{"formula": "NaCoH4 (sodium cobalt hydride)", "sg": "No. 123", "xc": "r²SCAN", "formation energy [eV atom⁻¹]": -0.02}
{"formula": "VCrCo2Si2 (vanadium chromium cobalt silicide)", "sg": "No. 31", "xc": "r²SCAN", "formation energy [eV atom⁻¹]": -0.45}
{"formula": "Mo4WNb4Li4B27", "sg": "No. 157", "xc": "r²SCAN", "formation energy [eV atom⁻¹]": -0.56}
{"formula": "Pd5Te4", "sg": "P4/mmm", "xc": "r2SCAN+rVV10", "formation energy [eV atom⁻¹]": -0.07}